When Ge5Si5C4 (R3m) (at 2 GPa) is calculated with DFT-PBEsol, the volume is 14.7 Å³ per atom.